First-principles data

According to TASK, an O vacancy with added 2 H near the interface of SiO2 on the polar faces of 4H-SiC (2.6 Å into the amorphous SiO2 from interface 1, the Si face, (0001), of 4H-SiC against SiO2) (remark: one site in one model; shallow levels aren't counted; includes a wider rearrangement of the stack; its rebonding leaves an atom further out short of a bond) has a stable charge state at the VBM of 4H-SiC of 2 e and a stable charge state for E_F at the 4H-SiC conduction band minimum of 0.00 e.